First-principles data

Task: estimate the r²SCAN+rVV10 result for PbB2SO2F2 (Cm) (remark: doubtful: the cell and its end members may not have kept one structure).
Answer: ΔE_mix vs. P31m PbB2O3F2 and P31m PbB2S3F2 42.79 meV atom⁻¹